First-principles data

Formula, Space group, Functional, Threshold energy hν for an absorption coefficient of 1 per micron [eV]
Pb2SBr2, No. 166, "r²SCAN+rVV10 with independent particles and r²SCAN+rVV10's gap, where absorption reaches 1 per μm", 2.41